Computed values

formula	symmetry	theory	result
tetragonal LaCoGa₃ intermetallic	#107	r2SCAN	Ga 4s PDOS per atom integrated over occupied states 1.1; band center ε_4s − E_F of occupied Ga states -6.25 eV; Ga 4p PDOS per atom integrated over occupied states 2.1; band center ε_4p − E_F of occupied Ga states -3.03 eV
half-Heusler CoNbSb	-	r2SCAN	real relative permittivity (n² − k²) at 633 nm 32; imaginary part of the dielectric function at 633 nm 10
fergusonite YNbO4	C2/c	r2SCAN	electron effective mass m_e* at 8° from c 1.1 mₑ; electron effective mass m* along a direction tilted 8° from the reciprocal axis a* 2.0 mₑ; electron effective mass along the b axis 4.6 mₑ
monoclinic C₁₄H₁₄Cl₂N₄Zn	#4	r²SCAN+rVV10	ΔE_hull 222 meV per atom; cohesive energy of the solid 4.81 eV atom⁻¹; crystallographic density D_x 1.72 g/cm^3
orthorhombic Y₄GeCSb	#63	r2SCAN	band center ε_2p − E_F of occupied C states -2.74 eV; Sb 5s PDOS per atom integrated over occupied states 1.5; band center ε_5s − E_F of occupied Sb states -10.16 eV; Sb 5p PDOS per atom integrated over occupied states 3.9; band center ε_5p − E_F of occupied Sb states -3.40 eV
orthorhombic Na₄LiFeF₈ (sodium lithium iron fluoride)	#65	r²SCAN+U	net magnetization 0.31 T
hexagonal VTiCP	#187	r2SCAN	reflectivity (450 nm) 45 %; reflectivity (550 nm) 51 %; reflectivity (633 nm) 56 %; reflectivity (650 nm) 56 %
hexagonal CeCrGe₃ (cerium chromium germanide)	#194	r2SCAN	density of states at the Fermi level 0.34 per eV per atom
tetragonal Fe₂NiAu intermetallic	#99	r2SCAN	on-site magnetic moment m_Ni 0.73 μB; on-site magnetic moment m_Au 0.05 μB
monoclinic Ba₂Au₂In₃ intermetallic	#12	r2SCAN	N(E_F) including spin-orbit coupling 0.56 per eV per atom
monoclinic AcAsO₃	#11	r2SCAN	electron effective mass m* along a direction tilted 12° from the reciprocal axis a* 1.1 mₑ; electron effective mass along the b axis 1.3 mₑ; electron effective mass m_e* at 12° from c 2.3 mₑ
CsCl-type CdDy	-	r2SCAN	abs. cross section per particle volume (small sphere in water, 400–700 nm) 18 μm²/μm³; abs. cross section per particle volume (small sphere in water, 700–1350 nm) 6.2 μm²/μm³
monoclinic Eu₂GeSe₄	#11	r²SCAN+rVV10	total magnetic moment per atom 2.00 Bohr magnetons per atom
Rb3Tl3CaCl8	R-3m	r²SCAN+rVV10	cell volume per atom 35.0 Å³ per atom
orthorhombic NbIr₆Zn₅ intermetallic	#65	r2SCAN	reflectivity (450 nm) 52 %; reflectivity (550 nm) 49 %; reflectivity (633 nm) 48 %; reflectivity (650 nm) 48 %
triclinic AgCu₅F₁₂ (silver copper fluoride)	#2	r²SCAN+U	Ag 4d PDOS per atom integrated over occupied states 9.3; normalized first moment of the occupied Ag 4d projected density of states about the VBM -2.22 eV; Cu 3d PDOS per atom integrated over occupied states 9.1; normalized first moment of the occupied Cu 3d projected density of states about the VBM -3.01 eV; F 2p PDOS per atom integrated over occupied states 5.7; normalized first moment of the occupied F 2p projected density of states about the VBM -3.35 eV